First-principles data

Within r²SCAN+rVV10 + transition-state theory with a kT/h prefactor, a near-interfacial regular Si-O bond in model 2 of the amorphous SiO2/InGaZnO4 stack, both layers being amorphous (2.1 Å into the amorphous SiO2 from interface 1, total charge 0, reaction: Si-O + H2 → Si-H + H-O) (remark: one path at one site in one model; may include a change elsewhere in the stack; not checked against measurements) is found to have a log10 of the ZPE-corrected reverse rate constant in s⁻¹ at 125 °C of 1.7 and a log10 of the ZPE-corrected reverse rate constant in s⁻¹ at 400 °C of 6.5.
Within rev-vdW-DF2//r²SCAN+rVV10, (3-dimethylaminopropyl)dimethylindium adsorbed on bare amorphous InGaZnO4 (intact molecule, surface coverage 0.86 nm^-2) (remark: not checked against measurements; partly dissociated, with a bond stretched by over 18%; one small patch, and a learned potential made the glass; at best metastable, as a reacted form is lower in r2SCAN+rVV10) is found to have an energy of adsorption, negative when adsorption is favorable of -1.72 eV.
The reaction O-H* + HfCp(NMe2)3 → O-Hf(C5H5)(NMe2)2* + HNMe2 (first ligand exchange) on hydroxylated HfO2 (monoclinic) (-111), 2.3 terminal + 2.3 bridging OH/nm^2 (surface supercell of 1.31 nm²) was studied in r²SCAN+rVV10 (remark: other bonds change too), where its zero-point vibrational contribution to the energy of reaction, from isolated reactants to isolated products equals -0.02 eV.
An In atom (neighbours O at 2.13, 2.15, 2.18, 2.18, 2.22 and 2.24 Å; nearest metal Zn at 2.97 Å; 2.58 Å from the defect) at interstitial H (charge 0; as H on metal; nearest metals Zn at 1.7 Å, Zn at 2.2 Å, Zn at 2.6 Å, In at 2.6 Å and Zn at 2.6 Å) in indium zinc oxide (amorphous, 1 In per 5 Zn) was studied in r²SCAN (remark: a learned potential made the glass; this method's Ga and In couplings were 30 to 70% too small in two measured radicals; the isotropic part lacks core polarization; this form is never the stable one in HSE06), where its ¹¹⁵In isotropic hyperfine coupling constant equals -59.8 MHz, its ¹¹⁵In A-tensor principal value (smallest by absolute value) equals -57.6 MHz, its ¹¹⁵In hyperfine coupling tensor principal component (intermediate in magnitude) equals -59.8 MHz and its principal hyperfine parameter Aii of ¹¹⁵In (largest in magnitude) equals -62.1 MHz.
The reaction SiH3CH3(g) → SiH2CH3* + H* (dissociative adsorption) at the two atoms of one dimer (bare Ge and bare Ge) on hydrogen-passivated (2×1) reconstruction of the silicon (001) surface, outside the reaction site (surface supercell of 2.36 nm²) was studied in r²SCAN+rVV10 (remark: not checked against measurements), where its adsorption energy before reaction (negative if bound) equals -0.46 eV and its overall reaction energy, from the separated reactants to the product equals -1.88 eV.
Within CCSD(T)//ωB97X-D3(BJ), the gas-phase abstraction TiCl4 + H → TiCl3 + HCl (remark: the same calculation in ωB97M-V missed its lab check on transition metals' reaction enthalpies) is found to have an enthalpy change from reactants to products at 298 K of -59.4 kJ mol⁻¹.
Within harmonic transition-state theory on rev-vdW-DF2, the reaction Zn(acac)* → Zn* + acac* on Co(0001) (acac: acetylacetonate) (remark: this method missed its lab check on barriers; the saddle is mainly another motion than the bond's breaking) is found to have a lg(k_fwd/s⁻¹) at 200 °C of 8.5, a lg(k_fwd/s⁻¹) at 300 °C of 9.0, a lg(k_fwd/s⁻¹) at 400 °C of 9.4 and a log10 of the reverse rate coefficient in s⁻¹ per surface site at 300 °C, for unit coverages of the reacting species of 8.8.
wz-AlN:Ca,V with 8.33% Ca and 4.17% V as percentages of all cation sites (0 GPa, Al42Ca4V2N48 quasirandom supercell, single configuration) was studied in r²SCAN+rVV10, where its effective CN of Al equals 3.9, its average bond length of Al equals 1.896 angstrom, its effective CN of Ca equals 4.0, its average bond length of Ca equals 2.234 angstrom, its effective CN of V equals 3.7 and its average bond length of V equals 1.812 angstrom.